DFT results

a missing Si atom close to the SiO2/Si(110) heterointerface (d = 6.7 Å into Si from interface 1, 4 bonded Si neighbours) was studied in DFT (r2SCAN) (remark: one site in one model; shallow levels aren't counted; a nearby site is lower; a lower state of another sort isn't counted), where its most stable defect charge state with the Fermi energy at the top of the silicon valence band equals 1 e and its stable defect charge at the n-type limit of the Si gap (EF = E_CBM) equals -2 e.